{"compound": "MoNb5Te4", "space_group": "Cmmm", "method": "r²SCAN+rVV10", "formation enthalpy [eV per atom]": -0.36}
{"compound": "Ba2O7Ta2(211) surface", "space_group": "Fd-3m", "method": "DFT (r2SCAN)", "surface energy per unit area [J/m^2]": 0.55}
{"compound": "NNi2W3", "space_group": "P4_132", "method": "DFT (r2SCAN)", "magnetization M [Bohr magnetons per atom]": 0.00}
{"compound": "Co4Fe3Si(211) surface", "space_group": "Im-3m", "method": "DFT (r2SCAN)", "electron work function [eV]": 4.34}
{"compound": "Ni9Pt", "space_group": "P4/nmm", "method": "DFT (r2SCAN)", "remark": "the magnetic order is undecided", "highest magnetic moment on any atom [μB]": 0.87, "magnetization [T]": 0.74, "absolute spin polarisation at the Fermi level [%]": 74, "energy by which FM order is favored over the best competing order [meV per magnetic atom]": 1}
{"compound": "AsAu3S3", "space_group": "R3c", "method": "DFT (r2SCAN)", "magnetization M [Bohr magnetons per atom]": 0.00}
{"compound": "BaBi2Te4", "space_group": "Pnma", "method": "hybrid DFT (HSE06)", "calculated smallest direct gap [eV]": 1.42, "calculated electronic band gap Eg with SOC included [eV]": 0.43}
{"compound": "AsGeSi4", "space_group": "R-3m", "method": "r²SCAN+D4", "decomposition energy (negative if stable) [meV per atom]": 28}
{"compound": "Hf4Ta2InPbB8", "space_group": "P3m1", "method": "DFT (r2SCAN)", "magnetization M [Bohr magnetons per atom]": 0.00}
{"compound": "gadolinium diboride(21-31) surface", "space_group": "P6/mmm", "method": "DFT (r2SCAN)", "surface energy per unit area [J/m^2]": 1.76}
{"compound": "Ga16NiO40Sn6Ti", "space_group": "P1", "method": "r²SCANh", "calculated Eg [eV]": 2.55}
{"compound": "π-SmBO3", "space_group": "C2/c", "system": "(010) surface", "method": "DFT (r2SCAN)", "surface energy per unit area [J/m^2]": 0.87}
{"compound": "ordered MgBe3Te1.5Se2.5", "space_group": "Pm", "system": "carriers: holes", "method": "hybrid DFT (HSE06)", "smallest principal hole effective mass (HSE06) [mₑ]": 0.33, "mh* in the heaviest direction (HSE06) [mₑ]": 1.29, "assured hole density-of-states effective mass (HSE06) [mₑ]": 0.55, "Nv*K* for holes (HSE06)": 1.0, "assured hole Fermi surface complexity factor (HSE06)": 1.0, "min[E_VB1(k) − E_VB2(k)] for the top two valence bands near the VBM (HSE06) [eV]": 0.12}
{"compound": "Cu3Ga4Ge2Ni8Sn2", "space_group": "Pm", "method": "DFT (r2SCAN)", "magnetization M [Bohr magnetons per atom]": 0.00}
{"compound": "NaPrTe2(0001) surface", "space_group": "R-3m", "method": "r²SCAN+rVV10", "remark": "about 1.4 eV more on a face of like energy; 4f levels left out", "semilocal IP [eV]": 3.62, "EA (semi-local DFT) [eV]": 2.24}
{"compound": "HfNi7", "space_group": "Fm-3m", "system": "(110) surface", "method": "DFT (r2SCAN)", "surface energy per unit area [J/m^2]": 2.24}